Calculated properties

compound & symmetry & case & functional & remark & E_f [eV] \\
\hline
Ga₂ZrMg & P4/mmm & neutral antisite zirconium on the magnesium sublattice (Zr_Mg), 32-atom supercell, referenced to the pure elements & r2SCAN+D3(BJ)-ATM & - & 0.2 \\
MoSi₂O₆ & C2/c & neutral copper interstitial (Cuᵢ), 36-atom supercell, referenced to the pure elements & DFT (r2SCAN) & - & 0.9 \\
Al₆GaAs₆Sb & R3m & neutral antisite antimony on the arsenic sublattice (Sb_As) (site 1 of 6), 42-atom supercell, referenced to the pure elements & PET-MAD-S 1.6+D3(BJ) (machine-learned potential) & - & 0.6 \\
SnZrTe₄ & Imma & neutral antisite tin on the tellurium sublattice (Sn_Te) (next to 1 Sn and 2 Zr), 24-atom supercell, referenced to the pure elements & DFT (r2SCAN) & - & 0.8 \\
TaMo₂VS₈ & Pmm2 & neutral sulfur vacancy defect (Va_S) (next to 2 Mo and 1 V), 24-atom supercell, referenced to the pure elements & PET-OMat-S (machine-learned potential) & doubtful: it includes the strain energy of another functional's geometry & 2.8 \\
TiTa₃Mg₄N₈ & R-3m & neutral magnesium vacancy defect (Vac_Mg) (site 1 of 2), 32-atom supercell, referenced to the pure elements & r2SCAN+SOC & doubtful: it includes the strain energy of another functional's geometry & 1.8 \\
Sn₂Pd₆Te & P-62m & neutral palladium vacancy defect (Vac_Pd) (12-fold site), 27-atom supercell, referenced to the pure elements & r2SCAN-L & doubtful: it includes the strain energy of another functional's geometry & 0.5 \\
Nb2F5 & Im-3m & neutral F vacancy (site 2 of 2), 42-atom cell, Nb-rich & hybrid DFT (HSE06) & doubtful: it includes the strain energy of another functional's geometry & 1.8 \\
ZnAg₄Pd₅ & P4/mmm & neutral palladium vacancy defect (Vac_Pd) (site 3 of 3), 40-atom supercell, referenced to the pure elements & DFT (PBEsol) & - & 1.3 \\
Ba₂KO₆I & R-3 & neutral fluorine interstitial (Fᵢ), 30-atom supercell, referenced to the pure elements & DFT (PBEsol) & - & -0.4 \\
W₂VSi₆ & C222 & neutral vanadium vacancy defect (Va_V), 36-atom supercell, referenced to the pure elements & mBEEF & doubtful: it includes the strain energy of another functional's geometry & 3.0 \\
BaPt2P2 & I4/mmm & neutral P interstitial, 25-atom cell, from the pure elements & hybrid DFT (HSE06) & doubtful: it includes the strain energy of another functional's geometry & 1.7 \\
ordered AlP₀.₂₅Sb₀.₇₅ & R3m & neutral antimony vacancy defect (Vac_Sb) (site 1 of 3), 32-atom supercell, referenced to the pure elements & hybrid DFT (HSE06) & doubtful: it includes the strain energy of another functional's geometry & 3.8 \\
Sn2Si5C2Ge5 & P1 & neutral C vacancy (next to 3 Si and 1 Sn), 28-atom cell, from the pure elements & DFT (PBEsol) & - & -1.4 \\
Ta2Nb2MoP5 & P-6m2 & neutral Ta interstitial, 30-atom cell, from the pure elements & DFT (PBEsol) & - & 7.2 \\
NiCo₂Ti & P4/mmm & neutral cobalt vacancy defect (Vac_Co), 32-atom supercell, referenced to the pure elements & DFT (r2SCAN) & doubtful & 2.0 \\